DFT-PBEsol gives Na2Rb2TeSe [Imma] (remark: doubtful) a hole effective mass mh* harmonically averaged over directions of 1.989 m0. r2SCAN+rVV10 predicts that MoTaCN [P3m1] has a density of electronic states g(E) within roughly 0.2 eV on either side of the Fermi level of 0.260 states/eV per atom. HSE06+D3 gives C18H4F4N4Se4 [P-1] (remark: doubtful) a me* of 3.46 m0. DFT-PBEsol predicts that GaAlZn2Ag2Se6 [P1] (-4.5% [010] uniaxial strain) has a cell volume per atom of 23.2 Å^3/atom. DFT-PBEsol predicts that CuPdZr2 [P4/mmm] has a C13 of 129.7 GPa, a C33 of 152.3 GPa, a C44 of 41.04 GPa, a Poisson's ratio (Voigt–Reuss–Hill average) of 0.410, a polycrystalline P-wave velocity of 4.611 km/s and a transverse elastic wave velocity in the polycrystal of 1.804 km/s. DFT-r2SCAN gives Ni2MgO3 [C2/m] a cell volume per atom of 9.2 Å^3/atom. DFT-r2SCAN predicts that SnGeSe [P4/nmm] has a density of electronic states g(E) within roughly 0.2 eV on either side of the Fermi level of 0.300 states/eV per atom. DFT-r2SCAN gives Al2Ni [C2/m] a unit-cell edge length a of 13.34 Å, a unit cell dimension b of 2.779 Å, a c-axis length of 4.460 Å, a density of 4.707 g/cm3, a mean nearest-neighbour distance of 2.477 Å and a cell angle beta (conventional cell) of 106.0 °. PBEsol+D3(BJ) gives C18H10Br2N2 [P2_1/c] a hole effective mass mh* harmonically averaged over directions of 2.901 m0. MACE-MPA-0 (machine-learned potential) predicts that Fe2Mn [Cmcm] has a cell volume per atom of 10.3 Å^3/atom. MACE-MPA-0 (machine-learned potential) predicts that Ga2IrPtBa [I-4m2] has a G_VRH of 27.50 GPa, a Hill Young's modulus EH of 72.74 GPa, a C11 of 118.3 GPa, a C12 of 37.14 GPa, a C13 of 55.62 GPa and a C33 of 84.56 GPa. AM05 predicts that CaRbCsH4 [Cmcm] has a θD from the mean sound velocity of 240.9 K. DFT-PBEsol gives Ga3Mn2 [P-3m1] a density of electronic states g(E) within roughly 0.2 eV on either side of the Fermi level of 0.668 states/eV per atom, a spin polarization around the Fermi energy of 30.18 %, a largest single-site spin moment (m_max) of 1.693 μB, a magnetocrystalline anisotropy K per atom (K > 0 for an easy axis) of 0.024 meV atom⁻¹, a volumetric magnetocrystalline anisotropy Kmc (positive for easy axis, negative for easy plane) of 0.270 MJ/m³ and an orbital moment m_orb of the most strongly magnetic element of 0.020 μB. DFT-r2SCAN predicts that Ni2CoWGe2 [P4mm] (lattice fixed to that of WPdNi2Ge2) has a density of electronic states g(E) within roughly 0.2 eV on either side of the Fermi level of 0.469 states/eV per atom, a spin polarization around the Fermi energy of -45.22 % and a largest single-site spin moment (m_max) of 1.910 μB. DFT (LDA) predicts that VNi7 [Fm-3m] (+1% biaxial strain in the (001) plane) (remark: doubtful) has a strain energy of 1.759 meV atom⁻¹ and a mean biaxial stress (tension positive) of 2.684 GPa. DFT-HSE06 predicts that Li2GeSe3 [Imm2] has a calculated bandgap of 1.54 eV. MACE-MPA-0 (machine-learned potential) predicts that Sc2ZrTiCo4 [P4/mmm] (+3.6% biaxial strain in the (100) plane, other dimensions held) has a strain energy of 33.55 meV atom⁻¹ and a mean biaxial stress (tension positive) of 9.202 GPa. DFT (LDA) gives Ca2InGaN2 [P4mm] an E_form of -0.84 eV per atom. LAK gives C2H10N2S5 [P2_12_12] a calculated Eg^dir of 1.511 eV. PET-OMat-S (machine-learned potential) predicts that Ga2AlN2P [P3m1] has a softest optical mode frequency at q = 0 (negative if unstable) of 95.67 cm-1. PET-OMat-S (machine-learned potential) gives Sn4CuLiNbHf [Pmm2] (remark: without LO-TO splitting) a highest optical phonon frequency at Γ of 427 cm-1. evGW@r2SCAN gives MoSr3O6 [C2/m] a calculated Eg^dir of 4.790 eV and an optical transition energy (median) of 10.05 eV. CHGNet 0.3.0 (machine-learned potential) predicts that hcp Ru [P63/mmc] (+1.6% biaxial strain in the (0001) plane) has a strain energy of 7.642 meV atom⁻¹ and a mean biaxial stress (tension positive) of 5.285 GPa. PBEsol+DMFT gives ZrNbN2 [P-6m2] a calculated bandgap of 0.00 eV.